•N≡Ga3 dangling bond with an added F, near the interface of Si3N4 on polar-face GaN, 1.0 Å into the GaN from interface 2, the N face, (000-1), of GaN against Si3N4 by HSE06 (remark: one site in one model; a lower structure may be missing; the passivant doesn't stay bonded at the defect; the defect moves or rebonds away from this site; a nearby site is lower; a lower state of another sort isn't counted; its depth differs with its charge; this method missed its lab check) -> E_t − E_v (0/-1), GaN 1.01 eV
hydroxylated monoclinic HfO2(-111), with 2.3 terminal OH and 2.3 bridging OH per nm², band of the torsion of OH bonded to Hf (mixed with the motion of the slab's own bonds; one mode per cell) at the reacting site before the step O-H* + Si2Cl6 → O-Si(SiCl3)Cl2* + HCl (SiCl3 = trichlorosilyl), 1.3 nm² cell by PBEsol (remark: not checked against measurements; less sure, as it couples to atoms that were held) -> IR band intensity per simulation cell (electric field along the surface normal) 29 km/mol
amorphous gallium zinc oxide with an atomic Ga:Zn ratio of 2:1, O atom (bonded to 1 Ga and 2 Zn at 1.80 to 1.96 Å), defect-free, quenched sample 5 by LAK on r²SCAN geometries (remark: such values missed their lab check; a learned potential made the glass) -> ¹⁷O QCC (C_Q) 4.40 MHz
Ge(110) with top-site H termination (one H per top Ge atom) and 6.6 Cl per nm² substituted for H, removal of one surface atom as GeCl2(g), 1.36 nm² cell by r²SCAN+rVV10 (remark: not checked against measurements; an upper bound) -> E_removal (easiest site found, any ligands from the surface) 2.83 eV
elemental silicon (Si), pair made of bismuth at a substitutional site and gold at a substitutional site, charge -1, spin 1/2, about C1 symmetry, nucleus: Si with 3 Si at 2.32 Å and 1 Au at 2.35 Å, 4.13 Å from the atom with the most spin by PBEsol on HSE06 geometries (remark: rough, as it's sensitive to the k-mesh; the isotropic part lacks core polarization) -> ²⁹Si Fermi contact term 11.2 MHz, axial spin-dipolar term b of the ²⁹Si A-tensor (A∥ = a_iso + 2b) 0.06 MHz
2H-MoSe2:Re (P63/mmc, [Re] = 6.7×10²⁰ cm⁻³, 4.17% of Mo sites), bulk layered crystal, periodic array of neutral dopants, at the undoped r2SCAN+rVV10 lattice, no spin-orbit coupling by LAK on r²SCAN+rVV10 geometries (remark: the same calculation in HSE06 missed its lab check; the sampled k-points may miss some valleys) -> electron Drude effective mass 0.688 m_e, bare plasma energy 1.16 eV
bare (10-10) surface of wurtzite ZnO, reaction ZnEt* → Zn* + Et* (further dissociation; following ZnEt2 → ZnEt* + Et*; the grafted Zn is bonded to one O of the surface), 1.34 nm² cell by RPBE//r²SCAN+rVV10 (remark: not checked against measurements; a lower path may exist) -> E_act 1.93 eV, reverse activation energy 0.15 eV
the aqueous oxidation of the Si-H bond of Si(SiH3)F2-H (a cluster model of silicon) by peracetic acid with HF, 3 further explicit waters, etchant at 1 mol/L, its parts already together, multistep oxidation by ωB97M-V/C-PCM//B3LYP-D4 (remark: this method missed its lab check) -> activation free energy at 25 °C (largest rise from the reactants or any earlier minimum) 88.1 kJ mol⁻¹, log10 of the Eyring rate constant per bond (s⁻¹) at 25 °C and 1 M preassociated etchant -2.6
oxygen-vacancy–hydrogen complex near the interface of an amorphous Hf0.5Zr0.5O2 film on amorphous SiO2, 0.3 Å into the amorphous Hf0.5Zr0.5O2 from interface 1 by HISS (remark: one site in one model; includes a wider rearrangement of the stack; its depth differs with its charge; the same calculation in HSE06 missed its lab check) -> thermodynamic charge-state transition energy (+1/-1) measured from the valence band top of amorphous Hf0.5Zr0.5O2 4.59 eV
amorphous SiO2 bearing 1.4 free OH groups per nm², ligand transfer O* + Hacac → O-H* + acac*, which hands acac to a top Si atom (originally bonded to 4 O), 1.45 nm² cell by rev-vdW-DF2//r²SCAN+rVV10 (remark: not checked against measurements; another Si also takes a fifth neighbour, which the equation doesn't show; one patch of a glass that a learned potential made; the site is in a strained three-membered ring; the surface is metastable, as it has a lower form) -> reaction energy for the most stable surface form found, from separated reactants to product -1.88 eV
T-phase (P42/nmc) Hf0.5Zr0.5O2 (110) film with 6 layers of metal ions and vacuum on both sides, indexed on a 3.6 × 3.6 × 5.2 Å cell, Hf and Zr in alternate planes, with 4 H2O taken up on each face per 26 Å² cell by HSE06 on r²SCAN+rVV10 geometries (remark: not checked against measurements; the bare film is only metastable; some molecules are loosely bound and turn easily; sensitive to the arrangement of H) -> ionization energy shift with respect to the bare film (referenced to the bulk band edge, average of both faces) -1.46 eV
tungsten on the gallium site near the interface of a-HfO2 on a-InGa3Zn2O8, 1.5 Å into the amorphous InGa3Zn2O8 from interface 1 by TASK (remark: one site in one model; one charge is only metastable; includes a wider rearrangement of the stack) -> thermodynamic charge-state transition energy (+2/+1) measured from the valence band top of amorphous InGa3Zn2O8 3.88 eV
amorphous indium gallium zinc oxide with an atomic ratio of In:Ga:Zn = 1:3:6, O atom (bonded to 2 Ga and 1 Zn; to 2 Ga and 2 Zn without the defect; 3.15 Å from the defect) at an O vacancy (charge +2; the missing O was bonded to 1 Ga and 3 Zn; nearest metals Zn at 2.0 Å, Zn at 2.0 Å, Ga at 2.2 Å, Zn at 2.8 Å and Ga at 3.0 Å) by r2SCAN (remark: such values missed their lab check; a learned potential made the glass; includes a lasting rearrangement of the glass) -> ¹⁷O QCC (C_Q) 4.37 MHz, quadrupolar asymmetry parameter η_Q 0.41
dissociation of adsorbed cyclo[CH2CH2CHCHCH] into adsorbed CpH and H on the Si/Ti-terminated Ti5Si3(0001) surface by r²SCAN+rVV10//rev-vdW-DF2 (remark: not checked against measurements; run without spin, with rev-vdW-DF2's change with spin added; the program warned about an electronic state) -> reaction energy for separately adsorbed reactants and products -0.92 eV
Al occupying Si sites at the coincidence-lattice interface of tetragonal WSi2(110) against Ti-terminated TiN(111), one solute atom per 0.71 nm², matched at 4:9 surface cells, rotated by 0.2°, TiN strained by 1.2% and 0.4% by RPBE (remark: not checked against measurements; an idealized interface, with no sites tried inside the TiN) -> minimum segregation energy over all sites, relative to a substitutional site in bulk WSi2 (negative if bound) 0.12 eV
monoclinic zirconium(IV) oxide, platinum replacing zirconium, net spin 1 μB at charge -1 and 0 μB at charge -2, in a metastable form at charge -1 by HISS (remark: one charge is never the lowest (negative U); such values missed their lab check) -> reorganisation energy λ for q = -1, starting at the q = -2 equilibrium geometry 1.08 eV, dimensionless Huang–Rhys coupling constant S for the defect relaxing in charge state -1 from its charge -2 geometry 33, energy of the effective phonon mode at charge -1, 1D configuration coordinate for the -1/-2 transition 27 meV, reorganisation energy λ for q = -2, starting at the q = -1 equilibrium geometry 1.13 eV, dimensionless Huang–Rhys coupling constant S for the defect relaxing in charge state -2 from its charge -1 geometry 33, energy of the effective phonon mode at charge -2, 1D configuration coordinate for the -1/-2 transition 29 meV